{"compound": "Ag at the Σ9 (111)/(-1-15) asymmetric [1-10] tilt boundary of an fcc Cu bicrystal", "system": "solute swapped for a Cu atom 3.4 Å from the plane of the boundary, one per 1.00 nm² of boundary area", "method": "DFT (r2SCAN)", "remark": "this method missed its lab check", "segregation energy from a substitutional site in bulk Cu (negative if bound) [eV]": -0.20}